{"formula": "ordered Sn0.25Ge0.125Si0.625", "sg": "Imm2", "xc": "SevenNet-l3i5 (machine-learned potential)", "E_f [eV/atom]": 0.16}
{"formula": "MnVSe3", "sg": "P21/m", "xc": "DFT (LDA)", "calculated E_gap [eV]": 0.00}
{"formula": "Ni2PdPt", "sg": "R-3m", "case": "in the ferromagnetic phase", "xc": "N12", "DOS within ~0.4 eV of EF [states/eV per atom]": 1.575, "spin polarization ratio near the Fermi energy [%]": -39.05, "largest local spin magnetic moment μ_spin [μ_B]": 0.644}
{"formula": "NbPt6Zn", "sg": "P4/mmm", "xc": "rMGGAC", "DOS within ~0.2 eV of EF [states/eV per atom]": 0.467}
{"formula": "Y6In3O2", "sg": "I4/mmm", "case": "+1.6% biaxial strain in the (001) plane", "xc": "HISS", "volume per atom [Å³ per atom]": 25.0}
{"formula": "Cr2PPtW", "sg": "P4/mmm", "xc": "WC", "DOS within ~0.4 eV of EF [states/eV per atom]": 1.149, "largest local spin magnetic moment μ_spin [μ_B]": 2.374}
{"formula": "MnRu3", "sg": "Pmmn", "xc": "DFT (r2SCAN)", "lattice parameter a [Å]": 4.183, "cell parameter along the b axis [Å]": 5.320, "c [Å]": 4.616, "ρ [g cm⁻³]": 11.58, "⟨dNN⟩ [Å]": 2.574, "shortest center-to-vertex distance in the Mn coordination polyhedron [Å]": 2.560}
{"formula": "Cl6InLu", "sg": "C2/c", "xc": "v2-sregTM", "calculated E_gap [eV]": 3.92}